DFT results

We ran PET-OMat-S (machine-learned potential) on Sc2IrCoGa4 (space group Amm2) and found that its E_form is -0.6 eV per atom. We ran PET-OMat-S (machine-learned potential) on Ge5Se3S3 (space group Cm) and found that its E_form is -0.2 eV per atom. We ran LDA on Sc2SbS (space group R3m) (remark: doubtful: it includes the strain energy of another functional's geometry) and found that its E_form is -1.5 eV per atom. We ran PBEsol on Hf3Zr2TaN6 (space group P3m1) and found that its E_form is -1.8 eV per atom.